* missing oxygen atom in an amorphous InGaZnO₄ network quenched at 3 K/ps, electron chemical potential at the CBM, 31 sampled sites that can bind excess electrons: r2SCAN (remark: a learned potential made the glass; not checked against measurements) share of sites whose stable charge is 0 13 %